Calculated properties

Mg7NiO8 [P4/mmm] was studied in PBEsol+SOC (remark: doubtful: the moment doesn't fit the electron count, so bands are partly filled on this k-mesh), where its largest spin moment on one atom equals 1.062 μB and its largest orbital moment on one atom, in size equals 0.086 μB.

cubic KTaO$_3$ was studied in vdW-DF-cx, where its bulk modulus equals 201 GPa. In experiments on KTaO3 (Pm-3m), the bulk modulus is 230 GPa.